DFT results

When neutral antisite yttrium on the magnesium sublattice (site 1 of 2) in BiYMg₂O₆ [No. 146] (supercell size: 40 atoms, reference: pure elements) is calculated with optB86b-vdW (remark: doubtful: it includes the strain energy of another functional's geometry), the ΔE_f is -1.98 eV.